DFT results

| compound | space group | case | theory | remark | result |
|---|---|---|---|---|---|
| neutral C atom interacting with a neutral Te atom in vacuum | - | lowest-energy state found, μ > 0 for Te(δ+) polarity | scalar-relativistic r²SCAN | - | μ at 1 Å separation -0.21 D; μ at 1.1 Å separation 2.54 D; μ at 1.2 Å separation 3.26 D; μ at 1.3 Å separation 3.58 D; μ at 1.4 Å separation 3.65 D; μ at 1.5 Å separation 3.57 D |
| solid Nb(C8H5F3NO)(OiPr)4 (C8H5F3NO has SMILES [O-]C(=Cc1ccccn1)C(F)(F)F) | - | crystalline molecular solid, P21/c symmetry, primitive-cell Z = 4 | rev-vdW-DF2 | - | ρ 1.426 g/cm³; unique-axis cell parameter 18.874 Å |
| outward diffusion of H at the Cu(111) surface | - | the most weakly bound atom of an adsorbed layer of 15.8 H atoms/nm² (8 per cell), with the others left on the surface, from its most stable site up to 2.15 Å deep to that on the surface, no tunneling | rev-vdW-DF2 + harmonic transition-state theory | not checked against measurements; metastable, as a structure with another adatom moved lies lower | log₁₀ rate constant (s⁻¹) at 200 °C 11.1; log₁₀ rate constant (s⁻¹) at 300 °C 11.4; log₁₀ rate constant (s⁻¹) at 400 °C 11.6 |
| Sn-site In in free-standing 1T-SnSe₂ single layer | - | - | HSE06 | - | stable defect charge q (EF = midgap) -1 e; stable charge state, max. 1 e; minimum stable defect charge q_min -1 e |
| a free-standing (001) film of 8 cation layers cut from polar orthorhombic (Pca21) HfO2 | - | polar axis c, with 1 × (OH⁻ added on the positive face and H⁺ added on the negative face) per 26 Å² cell | HSE06 on r²SCAN+rVV10 geometries | this method missed its lab check; sensitive to the arrangement of H; the k-mesh can miss a band edge | ionization energy from the bulk VBM at the positive polar surface 7.76 eV; bulk-referenced ionization potential of the negatively polarized surface 7.35 eV |
| Ru(0001), with a quarter layer of O in hcp hollows (2×2) | - | surface O atom (bonded to Ru, and to Si of the adsorbate; 0.8 Å above the adsorbate-free surface's top heavy atom) beside reacted SiH2(NMe2)2 (split into C4H12N2Si (on O and Ru) and 2 × H (on Ru)), coverage 0.99 per nm² | PBEsol ΔSCF on r²SCAN+rVV10 geometries | its lab check passed, but had no case like this; other products may be lower | oxygen 1s electron binding energy below the Fermi level after calibration against a single experimental peak 529.51 eV |
| single F atom adsorbed on monolayer WSe₂ | - | - | rev-vdW-DF2 | the same calculation in r2SCAN+rVV10 missed its lab check on barriers | Ea for hopping along the fast-diffusion direction 0.081 eV |
| halite-type Al₀.₇₅Sc₀.₂₅N with boron replacing 4.17% of the host cations | - | zero external stress, random alloy modelled by one Al₃₄Sc₁₂B₂N₄₈ SQS | r²SCAN+rVV10 | - | mean qB(Al) 2.53 e; mean qB(Sc) 1.89 e; mean qB(B) 2.24 e; mean qB(N) -2.36 e |
| the gas-phase reaction SrCp2 → SrCp + Cp | - | - | PBE0-D3(BJ) | - | reactant Sr-C distance to the leaving group 2.783 Å; total WMBO to the leaving ligand 0.35; q_Bader(LG), reactant (LG = leaving group) -0.77 e; electronic dissociation energy with fragments kept at their geometries in the reactant 392 kJ mol⁻¹ |
| amorphous-phase InGaZnO₄ | - | O atom (bonded to 2 In and 1 Ga at 1.84 to 2.12 Å), defect-free quenched configuration #8 | LAK on r²SCAN geometries | such values missed their lab check; a learned potential made the glass | ¹⁷O QCC (C_Q) 4.98 MHz |
| ligand redistribution AlF₃(g) + BCl₃(g) → AlClF₂(g) + BCl₂F(g) | - | - | CCSD(T)//ωB97X-D3(BJ) | not checked against measurements | heat of reaction ΔH at 298 K -33.6 kJ mol⁻¹ |
| silicon carbide | P6₃mc, no. 186 | 4H, uniaxial tensile stress along [10-11] | r²SCAN | - | σ_true (tension, ε = 1%) 4.67 GPa; σ_true (tension, ε = 2.5%) 11.4 GPa; σ_true (tension, ε = 5%) 21.7 GPa; σ_true (tension, ε = 7.5%) 30.7 GPa; σ_true (tension, ε = 10%) 38.5 GPa; σ_true (tension, ε = 12.5%) 44.9 GPa |
| N(CH3)2 adsorbed on Si/Ti-terminated Ti5Si3(0001) | - | - | rev-vdW-DF2 | the program warned about an electronic state | closest C(ads)–Ti(surf) contact 2.45 Å; closest H(ads)–Ti(surf) contact 2.05 Å; closest N(ads)–Ti(surf) contact 2.18 Å; maximum C-H bond length within the adsorbate 1.13 Å; internal C-N bond length of the adsorbate 1.49 Å |
| entrance-channel complex of the gas-phase ScBr₃ + HCl → ScBr₂Cl + HBr protolysis | - | spin singlet | ωB97X-D3(BJ) | - | distance between the H and Br atoms that become bonded in the reaction 2.76 Å; MBO(H–Br) for the bond formed during the reaction 0.03 |
| HF on the α-cristobalite SiO₂(101) facet with 4.9 F atoms per nm² | - | not dissociated, surface concentration 0.61E14 cm-2 | HSE06-D3//r²SCAN+rVV10 | not checked against measurements | adsorbate binding energy Eb (more negative = stronger binding) -0.17 eV |
| neutral Rb atom interacting with a neutral Pd atom in vacuum | - | lowest electronic state found, classical scattering, repulsive part of the potential, vs. center-of-mass energy | scalar-relativistic Hartree-Fock | not checked against measurements | diffusion cross section at 100 eV 4.69 Å²; diffusion cross section at 300 eV 3.04 Å²; diffusion cross section at 1000 eV 1.73 Å²; diffusion cross section at 3000 eV 0.899 Å² |
| Si₀.₅Ge₀.₅(100)-(2×1) with the single dangling bond of every dimer atom passivated by H | - | band of the Hf-Si stretch of Si bonded to three Ge and Hf (mixed with the motion of the slab's own bonds; Hf-Cl stretch of Cl bonded to Hf; one mode per cell) at the reacting site after the step Si-H* + HfCl4 → Si-HfCl3* + HCl, 1.2 nm² surface cell | rev-vdW-DF2 | one random arrangement of the alloy; the product may have lower forms; less sure, as it couples to atoms that were held | band position (harmonic approximation) 375 1/cm |
| unsupported (100) thin film of brookite-phase TiO₂ with 6 cation layers | - | 9.2 × 5.4 × 5.1 Å cell setting, surface peroxide formed by adding 1 O per face per 28 Å² cell | LDA on r²SCAN+rVV10 geometries | not checked against measurements | γ_surf (mean of both faces, relative to the crystal and free O2 at 0 K) 1.20 J m⁻²; ΔE_rxn for bare film + O₂ → surface peroxide, per O added (negative if exothermic) -0.015 eV; size of the vacuum-level shift from one face to the other 0.01 eV |
| the reaction Si2H6* → 2 SiH3* on Co/Si-terminated CoSi2(110) | - | - | RPBE//rev-vdW-DF2 | it probably has a faster way to split; no saddle was found on the path; a reactant or product has no intact minimum | E_max(proposed path) − E(gas-phase reactant) 0.15 eV |
| gas-phase ion-pair formation e⁻ + SiH2(NMe2)2 → SiH(NMe2)2⁺ + H⁻ + e⁻ | - | - | B2GP-PLYP-D3(BJ)//ωB97X-D3(BJ) | not checked against measurements | thermochemical threshold Eth(0 K) 8.66 eV |
| gas-phase reaction ZnH(OH) → Zn(OH) + H | - | - | PBE0-D3(BJ) | - | DH_298 (bond dissociation enthalpy) 326.1 kJ mol⁻¹; ΔS_rxn at 298 K and 1 bar 115 J/(mol K) |
| amorphous indium gallium zinc oxide with an atomic ratio of In:Ga:Zn = 2:1:2 | - | In atom (bonded to 6 O; 3.79 Å from the defect) at interstitial H (charge -1; as a hydroxyl; nearest metals Zn at 2.5 Å, In at 2.6 Å, Ga at 2.6 Å, Zn at 2.6 Å and Zn at 2.7 Å) | r²SCAN | not checked against measurements; a learned potential made the glass; it may ionize in a larger cell; metals trap two of the electrons, and in HSE06 such forms are almost never as stable as charge +1; without the cell's charged background, about 0.2 eV higher per unit of positive charge; with the core hole its sign may differ | initial-state In 1s binding energy relative to the average for indium in the defect-free film 0.27 eV; initial-state In 1s core-level shift (CLS) from the same atom's binding energy in the pristine structure -0.08 eV |
| La4Si4I3 | C2/m | r2SCAN structure, axes b < c < a | HSE06 + Boltzmann transport with a constant relaxation time | the same calculation in r2SCAN missed its lab check on Hall coefficients for a constant mean free path; without dispersion, so weakly bound layers or chains may lie too far apart; may not be converged; so anisotropic that a polycrystal's value can lie far from the mean; numerically unsure, as it hardly conducts in one direction | orientationally averaged weak-field ordinary Hall coefficient at 295 K -4.62 ×10⁻¹⁰ m³/C |
| pristine Pt(111) | - | surface Pt atom (bonded to 9 Pt, and to Mo of the adsorbate; 0.1 Å above the adsorbate-free surface's top heavy atom; one of 2 alike) beside the adsorbed product of the step MoO2Cl* → MoO2* + Cl* (earlier: MoO2Cl2 dissociates at its bond to Cl), surface coverage 0.94 nm⁻² | PBEsol ΔSCF on r²SCAN+rVV10 geometries | its lab check passed, but had no case like this; the program warned about the relaxation's electronic state; the product may have lower forms | platinum 4f7/2 electron binding energy below the Fermi level after calibration against a single experimental peak 71.41 eV; binding energy offset of the platinum 4f7/2 photoemission peak from the substrate's own peak 0.34 eV |